| Formula | Space group | System | Theory | Substitutional energy [eV] |
|---|---|---|---|---|
| HfPtAl | P6̄2c | gold at the platinum position (9-fold site), 1 in 12 | GGA-PBEsol | 1.30 |